DFT results

amorphous InGaZnO4, Ga atom (bonded to 5 O; to 4 O without the defect; 3.90 Å from the defect) at interstitial H (charge -1; as H on metal; nearest metals Ga at 1.7 Å, Zn at 1.8 Å, Ga at 2.9 Å, Zn at 2.9 Å and Ga at 3.2 Å) / r²SCAN (remark: such values missed their lab check; a learned potential made the glass; usually not the lowest form at this charge) / quadrupole coupling C_Q of ⁷¹Ga: 26.6 MHz / field-gradient asymmetry η: 0.41